Simulation summary

When an As(Sb) center in ordered GaP0.75Sb0.25 (space group P1) (1 of 4 replaced) is calculated with SCAN0, the calculated widest gap near the Fermi level is 2.047 eV and the calculated gap between filled and empty levels is 2.047 eV.